Simulation summary

InGa5N6 (R3) was studied in PET-OMat-S (machine-learned potential), where its ΔEf equals -0.40 eV per atom.

BaZrInSi2 (Cmmm) was studied in PET-OMat-S (machine-learned potential), where its ΔEf equals -0.29 eV per atom.

Within PBE+D2, AsIn2P (R-3m) (remark: doubtful: it includes the strain energy of another functional's geometry) is found to have a ΔEf of 0.09 eV per atom.

Within DFT (LDA), Mo3ReS8 (Imm2) (remark: doubtful: it includes the strain energy of another functional's geometry) is found to have a ΔEf of -0.94 eV per atom.

Within DFT-PBE, HfO6Zr2 (Immm) (remark: doubtful: it includes the strain energy of another functional's geometry) is found to have a ΔEf of -3.42 eV per atom.

Within DFT-PBEsol, SnGeSi2O8 (P321) (P321 order with 0% unlike pairs) is found to have a ΔEf of -2.17 eV per atom.

Within DFT-PBE, CdCu2O4Sn (C2/m) (remark: doubtful: it includes the strain energy of another functional's geometry) is found to have a ΔEf of -0.90 eV per atom.

Within MACE-MPA-0 (machine-learned potential), AuBiTe2 (P3m1) is found to have a ΔEf of -0.03 eV per atom.